Calculated properties

an isolated pair of neutral Li and Na atoms, lowest electronic state found, spin-unrestricted
functional: scalar-relativistic r2SCAN
net number of unpaired spins at a separation of 0.6 Å: 0.00
net number of unpaired spins at a separation of 0.7 Å: 0.00
net number of unpaired spins at a separation of 0.8 Å: 0.00
net number of unpaired spins at a separation of 0.9 Å: 0.00
net number of unpaired spins at a separation of 1 Å: 0.00
net number of unpaired spins at a separation of 1.1 Å: 0.00

an isolated pair of neutral O and Ca atoms, lowest electronic state found, spin-unrestricted
functional: scalar-relativistic CCSD(T)
remark: unlike r2SCAN's
net number of unpaired spins at a separation of 0.125 Å: 2
net number of unpaired spins at a separation of 0.15 Å: 2
net number of unpaired spins at a separation of 0.2 Å: 2
net number of unpaired spins at a separation of 0.25 Å: 2
net number of unpaired spins at a separation of 0.3 Å: 2
net number of unpaired spins at a separation of 0.35 Å: 2

neutral He atom interacting with a neutral Ti atom in vacuum, spin treatment: unrestricted, state: lowest found
functional: scalar-relativistic ωB97M-V
remark: unlike r2SCAN's
net number of unpaired spins at a separation of 1.4 Å: 2
net number of unpaired spins at a separation of 1.5 Å: 2
net number of unpaired spins at a separation of 1.6 Å: 2
net number of unpaired spins at a separation of 1.8 Å: 2
net number of unpaired spins at a separation of 2 Å: 2
net number of unpaired spins at a separation of 2.2 Å: 2

He + He system (two neutral atoms in free space), spin treatment: unrestricted, state: lowest found
functional: scalar-relativistic r2SCAN
net number of unpaired spins at a separation of 1.1 Å: 0.00
net number of unpaired spins at a separation of 1.2 Å: 0.00
net number of unpaired spins at a separation of 1.3 Å: 0.00
net number of unpaired spins at a separation of 1.4 Å: 0.00
net number of unpaired spins at a separation of 1.5 Å: 0.00
net number of unpaired spins at a separation of 1.6 Å: 0.00

an isolated pair of neutral Be and Cu atoms, lowest electronic state found, spin-unrestricted
functional: scalar-relativistic ωB97M-V
remark: unlike r2SCAN's
net number of unpaired spins at a separation of 0.25 Å: 1
net number of unpaired spins at a separation of 0.3 Å: 1
net number of unpaired spins at a separation of 0.35 Å: 1
net number of unpaired spins at a separation of 0.4 Å: 1
net number of unpaired spins at a separation of 0.45 Å: 1
net number of unpaired spins at a separation of 0.5 Å: 1

neutral O atom interacting with a neutral Fe atom in vacuum, spin treatment: unrestricted, state: lowest found
functional: scalar-relativistic MP2
remark: unlike r2SCAN's
net number of unpaired spins at a separation of 0.45 Å: 0.00
net number of unpaired spins at a separation of 0.8 Å: 0.00
net number of unpaired spins at a separation of 1.1 Å: 0.00
net number of unpaired spins at a separation of 1.2 Å: 0.00
net number of unpaired spins at a separation of 1.3 Å: 0.00

neutral Sc atom interacting with a neutral Sb atom in vacuum, spin treatment: unrestricted, state: lowest found
functional: scalar-relativistic LDA
remark: unlike r2SCAN's
net number of unpaired spins at a separation of 1.5 Å: 0.00

neutral K atom interacting with a neutral Sb atom in vacuum, spin treatment: unrestricted, state: lowest found
functional: scalar-relativistic LDA
remark: unlike r2SCAN's
net number of unpaired spins at a separation of 0.25 Å: 2
net number of unpaired spins at a separation of 0.6 Å: 2